Computed values

optB88-vdW//rev-vdW-DF2 run on SiF2CH3 adspecies on the Si termination of Mo3Si(110) (remark: the same calculation in rev-vdW-DF2 missed its lab check) finished: ΔEf [CH4(g)/SiH4(g)/HF(g)/H2(g) reference] = -3.18 eV
RPBE//rev-vdW-DF2 run on BCl on Ru(0001) (remark: the same calculation in rev-vdW-DF2 missed its lab check) finished: formation energy E_f with respect to gaseous BH3, HCl and H2 = -2.06 eV